Bi2MnSnS6 (space group P21/c) was studied in r2SCAN+rVV10, where its largest site-resolved magnetic moment equals 4.24 Bohr magnetons, its volume magnetization μ0M equals 0.00 T and its energy by which FM order is favored over the best competing order equals -16 meV per magnetic atom.

Within r2SCAN meta-GGA, BaHf5Sn3 (space group Pmmn) is found to have a density ρ of 10.43 g/cm³, an energy above the convex hull of competing phases of 67 meV atom⁻¹, a crystal binding energy relative to isolated atoms of 5.23 eV/atom and a total density of states (TDOS) at EF of 0.56 per eV per atom.

Hg3BeS4 (space group P6_3mc) was studied in r2SCAN+rVV10, where its cell volume per atom equals 22.1 Å3/atom.

The (401) surface of Zn2SnSb2 (space group C2/m) was studied in r2SCAN+rVV10, where its E_surf equals 0.59 J/m^2.

Within r2SCAN meta-GGA, the (101) surface plane of ordered Rb0.25K0.5Li0.25Ge0.5Si0.5 (space group Pnma) (remark: may be polar) is found to have an E_surf of 0.34 J/m^2.

Within r2SCAN+U, MnZrF8 (space group C2) (remark: the magnetic order is undecided) is found to have a largest site-resolved magnetic moment of 2.41 Bohr magnetons, a volume magnetization μ0M of 0.27 T and an energy by which FM order is favored over the best competing order of 0.0 meV per magnetic atom.

Zr2Nb4Mn7 (space group R-3m) was studied in GGA-PBEsol, where its net spin moment equals 0.00 Bohr magnetons per atom.

Within r2SCAN+U, NiTcO3 (space group R-3) is found to have a density ρ of 6.51 g/cm³ and an energy above the convex hull of competing phases of 28 meV atom⁻¹.

Within r2SCAN meta-GGA, the (11-1) surface of Cr5S8 (space group C2/m) is found to have an E_surf of 0.54 J/m^2.

Within HSE06 hybrid DFT, Ca2SBr2 (space group R-3m) is found to have a calculated smallest direct gap of 5.37 eV.

Within r2SCAN meta-GGA, the (11-22) surface plane of Hf2Mn3Si (space group P6_3/mmc) is found to have a work function Φ of 3.94 eV.

The (01-12) surface plane of lithium hexafluoroarsenate (space group R-3) was studied in r2SCAN meta-GGA, where its VBM depth below vacuum equals 10.68 eV.

Within r2SCAN meta-GGA, NiPd6Sb (space group P4/nmm) (remark: the magnetic order is undecided) is found to have a net spin moment of 0.00 Bohr magnetons per atom.

Within r2SCAN meta-GGA, BaMg2In2N4 (space group P4/m) is found to have a net spin moment of 0.00 Bohr magnetons per atom.

CaCuSnS2 (space group P2_1/m) was studied in r2SCAN meta-GGA, where its net spin moment equals 0.00 Bohr magnetons per atom.

antimony arsenide (space group R-3m) was studied in r2SCAN+rVV10, where its shear modulus G equals 30 GPa and its modulus of elasticity equals 74 GPa.

Gd2GeO5 (space group P2_1/c) was studied in HSE06 hybrid DFT, where its calculated smallest direct gap equals 5.63 eV and its calculated energy gap including spin-orbit interaction equals 5.62 eV.

Within HSE06 hybrid DFT, LiFeMoO4Cl (space group P2_1/m) is found to have an E_f of -1.92 eV/atom.

Within r2SCAN+DMFT at 600 K with a fixed double counting, Co3Ga4 (space group R-3m) is found to have a spectral weight on magnetic ions normalised to the total at the poorer edge of the DMFT energy gap, assigned 0 if there is no gap or a broad band sets it of 0.00 %.

LiMnSe2 (space group Pnnm) was studied in r2SCAN meta-GGA, where its shear modulus G equals 29 GPa and its modulus of elasticity equals 72 GPa.

NaCaNi2Ti8N12 (space group C2/m) was studied in r2SCAN meta-GGA, where its E_f equals -1.40 eV/atom.

La2NbAg (space group P4/nmm) was studied in r2SCAN meta-GGA, where its cell volume per atom equals 28.4 Å3/atom.

The (331) surface plane of half-Heusler MgCuSb was studied in GGA-PBEsol, where its E_surf equals 0.95 J/m^2.

Within PBEsol+DMFT at 600 K with a fixed double counting, paramagnetic, YVSi (space group Pnma) (double counting: fixed, bands: pbesol, kelvin: 600) is found to have a band gap of the paramagnetic state from DMFT of 0.0 eV, a m*/m_DFT from DMFT of 2.57, a DMFT electronic specific heat coefficient per formula unit of 23.2 mJ/(mol K²), a largest long-lived local moment along one axis in paramagnetic DMFT of 1.43 Bohr magnetons and a largest equal-time local moment ⟨m_z²⟩^(1/2) from dynamical mean-field theory (DMFT) of 2.35 Bohr magnetons.